DFT results

Q: What does r2SCAN give for the (101) surface of orthorhombic CaAu3Sn2 in Pnma, No. 62?
A: The specific surface energy is 0.66 J/m2.